Relaxed structures from a DFT study of the recoil ejection of Cl from the surface of a rearranged form of bare monoclinic HfO2(001), then modified (O replaced by 2 Cl: 0.9 per nm²)

They can include metastable forms, forms that only their symmetry keeps from distorting, and reference structures, such as a clean host or a free molecule. Many lattices were held, and may come from another functional. Learned potentials proposed many of the starting structures, and made any amorphous part.

A slab (2 Cl, 32 Hf and 63 O atoms), relaxed in r2SCAN with the first 24 atoms held:
97
Lattice="10.179 0 0 0 10.3684 0 0 0 24.8" pbc="T T F"
O 4.043 3.686 2
O 9.132 3.686 2
O 4.043 8.87 2
O 9.132 8.87 2
O 1.29 1.035 2.263
O 6.38 1.035 2.263
O 1.29 6.219 2.263
O 6.38 6.219 2.263
Hf 2.806 4.949 2.895
Hf 7.896 4.949 2.895
Hf 2.806 10.133 2.895
Hf 7.896 10.133 2.895
Hf 0.106 2.399 3.099
Hf 5.196 2.399 3.099
Hf 0.106 7.583 3.099
Hf 5.196 7.583 3.099
O 1.55 3.67 3.667
O 6.64 3.67 3.667
O 1.55 8.854 3.667
O 6.64 8.854 3.667
O 3.633 1.3 3.998
O 8.723 1.3 3.998
O 3.633 6.484 3.998
O 8.723 6.484 3.998
O 3.908 3.973 4.596
O 9.003 3.983 4.595
O 3.923 9.164 4.557
O 9.002 9.16 4.599
O 0.865 1.604 5
O 5.955 1.61 4.994
O 0.863 6.788 4.981
O 5.953 6.792 4.976
Hf 2.476 7.986 5.438
Hf 2.453 2.823 5.477
Hf 7.551 2.814 5.461
Hf 7.554 7.986 5.465
Hf 4.743 0.23 5.806
Hf 9.836 0.231 5.828
Hf 4.753 5.419 5.807
Hf 9.823 5.437 5.814
O 1.209 4.184 6.299
O 6.315 4.163 6.292
O 1.212 9.325 6.305
O 6.33 9.367 6.279
O 3.174 1.294 6.735
O 8.279 1.308 6.723
O 3.195 6.475 6.684
O 8.261 6.462 6.684
O 3.611 9.02 7.076
O 3.543 3.815 7.197
O 8.651 3.828 7.192
O 8.699 9.034 7.206
O 5.581 6.193 7.604
O 0.44 0.995 7.675
O 5.504 0.97 7.673
O 0.476 6.241 7.657
Hf 2.046 4.954 8.085
Hf 7.137 4.961 8.077
Hf 2.086 10.114 8.061
Hf 7.137 10.13 8.091
Hf 4.395 7.629 8.407
Hf 4.267 2.324 8.51
Hf 9.371 2.359 8.468
Hf 9.548 7.667 8.516
O 0.695 3.678 8.95
O 5.782 3.666 8.922
O 6.03 8.719 8.925
O 0.896 8.857 9.053
O 7.806 1.29 9.335
O 2.922 6.449 9.276
O 8.007 6.502 9.298
O 2.669 1.229 9.389
O 3.377 9.059 9.639
O 3.063 3.909 9.842
O 8.156 3.954 9.858
O 8.3 9.147 9.908
O 5.319 6.713 10.232
O 5.035 1.576 10.332
O 10.168 1.57 10.382
O 0.19 6.849 10.375
Hf 6.96 7.734 10.688
Hf 1.979 7.842 10.748
Hf 1.47 2.886 10.81
Hf 6.501 2.865 10.769
Hf 4.079 5.34 10.922
Hf 9.171 5.383 10.958
Hf 3.496 0.317 11.123
Hf 8.727 0.458 11.111
O 0.37 4.208 11.738
O 5.454 4.187 11.735
O 2.873 6.472 11.898
O 7.851 6.46 11.898
O 2.192 9.409 11.862
O 2.639 1.847 11.975
O 7.61 1.753 11.963
Cl 5.63 9.394 12.134
Cl 9.252 9.334 12.885
